intermetallic CuInSn in C2/m, #12, at the lattice parameters of AuInSn
functional: HSE06
computed band gap E_g: 0.00 eV

Mo3VSe3Te5 in P3m1, at 1.5 GPa
functional: PBEsol+DMFT
largest paramagnetic-state d-shell local moment at long times: 0.717 Bohr magnetons
largest instantaneous d-electron local moment: 1.960 Bohr magnetons
quasiparticle mass renormalization: 1.698

ScTi4Tl5 in P4/mmm
functional: PET-OMat-S (machine-learned potential)
average volume per atom: 20.8 Å3/atom

Nb5W4Co in P4/mmm, +1.5% biaxial strain in the (100) plane
functional: PBEsol
remark: not the ground state; doubtful
average volume per atom: 16.3 Å3/atom

TlUF6 in R-3
functional: HSE06
net magnetic moment μ: 0.12 μB per atom

intermetallic TaMoCo6 in I4mm, #107
functional: SevenNet-0 (machine-learned potential)
bulk elastic modulus: 244 GPa

Ga4Al3P3Sb4 in R3m, #160, -1.6% (0001) biaxial strain
functional: SevenNet-0 (machine-learned potential)
average volume per atom: 25.2 Å3/atom

BaCaSr2Zn2Bi4 in Cm, #8, +3% (001) biaxial strain
functional: HSE06
computed minimum direct band gap: 0.254 eV

intermetallic Co3Pd5 in P4/mmm, #123
functional: HSE06
computed band gap E_g: 0.00 eV

VPt2Se6 (vanadium platinum selenide) in P-3m1, #164
functional: r2SCAN+D3(BJ)
density ρ: 8.091 g/cm^3
mean NN distance: 2.513 Å
unit cell dimension a: 3.668 Å
lattice parameter c: 16.12 Å
average Se-site bond length (3 nearest neighbors): 2.514 Å

PbCd2STe2 in Imm2, #44
functional: PET-OMat-S (machine-learned potential)
average volume per atom: 36.2 Å3/atom

Hg2Pb3SnS6 (mercury lead tin sulfide) in P3m1, #156
functional: HSE06
computed band gap E_g: 0.51 eV